formula; symmetry; case; functional; inter-chain binding energy per unit length at the HSE06+MBD level [meV/Å]
SiTe2; Ibam; scheme: MBD, parts: chains; HSE06+MBD; 108